First-principles data

formula & space group & system & method & remark & result \\
\hline
TaNb3AsP3 & Cm & neutral As-on-Nb antisite (site 1 of 6), 32-atom cell & vdW-DF3-opt1 & - & N(E) within ~0.4 eV of E_F 0.369 states/eV per atom \\
Pt₈Mn & I4/mmm, No. 139 & neutral point defect Cᵢ, supercell of 27 atoms & MS-PBEl & - & N(E) within ~0.4 eV of E_F 0.961 states/eV per atom; spin polarization ratio near the Fermi energy 14.27 %; net spin magnetic moment per cell 13.68 Bohr magnetons; maximum site-projected spin moment 3.892 Bohr magnetons \\
Al₆AgSr & P4/mmm, No. 123 & - & GGA-PBEsol & - & N(E) within ~0.4 eV of E_F 0.276 states/eV per atom; VRH shear modulus G 28.75 GPa; VRH Young's modulus 75.35 GPa; elastic modulus C11 104.3 GPa; elastic modulus C12 25.07 GPa; elastic modulus C13 61.53 GPa \\
Ti4N3 & Cmmm & neutral Ti vacancy (4-fold site), 28-atom cell & LDA & - & N(E) within ~0.4 eV of E_F 0.428 states/eV per atom \\
Ni₅Co₇ & Pmm2, No. 25 & neutral point defect Va_Co (site 2 of 5), supercell of 36 atoms & r²SCAN & - & N(E) within ~0.4 eV of E_F 0.984 states/eV per atom; spin polarization ratio near the Fermi energy -73.82 %; net spin magnetic moment per cell 47.46 Bohr magnetons; maximum site-projected spin moment 1.990 Bohr magnetons \\
Ni₂Mo₃N & P4₁32, No. 213 & neutral point defect Va_Ni, supercell of 24 atoms & HSE & doubtful: the average over energy may be far from the value at the Fermi level itself, and can even change the other way & N(E) within ~0.4 eV of E_F 0.456 states/eV per atom \\
Ag₂Pt₇ & P3̄1m, No. 162 & - & HSE & - & N(E) within ~0.4 eV of E_F 0.725 states/eV per atom \\
SnAuSb & F4̄3m, No. 216 & neutral point defect Sn_Au, supercell of 24 atoms & r²SCAN & - & N(E) within ~0.4 eV of E_F 0.343 states/eV per atom \\